Crystal; Case; Theory; Remark; Result
acac loss from adsorbed AlH(acac), giving AlH* + acac*, on Ni(111); acac: acetylacetonate; optB88-vdW//rev-vdW-DF2; "the same calculation in rev-vdW-DF2 missed its lab check; only an estimate, as no saddle converged; further bonds break past the saddle"; activation energy from the adsorbed reactant 2.29 eV
H-transfer step from adsorbed CH2CHCCH to the Cu(111) surface, CH2CHCCH* → CHCHCCH* + H*; -; rev-vdW-DF2; not checked against measurements; reaction energy with each species adsorbed separately 0.57 eV
neutral Sc atom interacting with a neutral Xe atom in vacuum; lowest-energy state found, with respect to the isolated atoms; scalar-relativistic Hartree-Fock; not checked against measurements; "interaction energy at a separation of 1.2 Å 96.33 eV; interaction energy at a separation of 1.3 Å 69.72 eV; interaction energy at a separation of 1.4 Å 50.80 eV; interaction energy at a separation of 1.5 Å 37.40 eV; interaction energy at a separation of 1.6 Å 27.44 eV; interaction energy at a separation of 1.8 Å 14.87 eV"
amorphous mixed oxide of indium, gallium and zinc in the atomic proportions 3:1:1; "O atom (bonded to 4 In; to 3 In and 1 Ga without the defect; 2.18 Å from the defect) at an O vacancy holding one H (charge -1; as H on metal; the missing O was bonded to 3 In and 1 Ga; nearest metals Ga at 1.4 Å, In at 2.0 Å, In at 2.5 Å, In at 3.6 Å and Ga at 3.9 Å)"; LAK on r²SCAN geometries; "such values missed their lab check; a learned potential made the glass; metals trap two of the electrons, and in HSE06 such forms are almost never as stable as charge +1"; ¹⁷O quadrupole coupling C_Q (eQV_zz/h) 3.36 MHz